DFT results

crystal & symmetry & system & functional & remark & result \\
\hline
Te$_2$Se & - & isolated sheet, bilayer, parallel stacking, Te over Te & HSE12s & doubtful: a label or description may not fit the structure that was computed & conduction band minimum below the vacuum level 5.27 eV \\
TiPdNiAl & F$\bar{4}$3m, no. 216 & - & HSE & - & computed band-gap energy 0.00 eV \\
CaIrPtSiGe & Pmm2 & 1 + 1 superlattice & r²SCAN & - & average distance between Ge and its 4 nearest neighbours 2.476 Å \\
Ga$_2$Bi$_2$SeS & P2/m, no. 10 & 2/2 SL & r2SCAN+D3(BJ) & - & conduction-band effective mass 0.27 m_e \\